At the r2SCAN level, hexagonal SrAl₂As₂ [P6₃/mmc, #194] shows an average volume per atom of 25 A^3/atom.

According to PBEsol, monoclinic WTiSn₂S₈ [C2/m, #12] has a θD^el of 266.9 K.

At the HSE06 level, tetragonal Ag₄NiAu [P4/mmm, #123] (remark: without LO-TO splitting) shows a top zone-centre optical mode of 204 cm⁻¹.

At the LDA level, Ta3Tl [P4/mmm] (at 4.5 GPa) shows an average volume per atom of 18 A^3/atom.

According to HSE06, rhombohedral InGaAl₂N₄ [R-3m, #166] (+2% biaxial (0001) strain at constant perpendicular cell length) has a theoretical smallest direct gap of 3.411 eV.

According to SevenNet-0 (machine-learned potential), Mo3Rh2Ni [P-6m2] has an average volume per atom of 15 A^3/atom.

According to SevenNet-l3i5 (machine-learned potential), Heusler TiCo2Al [Fm-3m] (+2% uniaxial strain along [110]) (remark: without LO-TO splitting) has a top zone-centre optical mode of 266 cm⁻¹.

At the r2SCAN level, CrVO4-type TlPO₄ shows a polycrystalline shear modulus in the Voigt-Reuss-Hill approximation of 36.88 GPa, an aggregate Young's modulus Y (VRH) of 95.17 GPa, a Hill-averaged Poisson ratio of 0.290, a longitudinal sound velocity vl (polycrystalline) of 4.443 km s⁻¹ and a speed of sound (shear waves, polycrystal) of 2.416 km s⁻¹.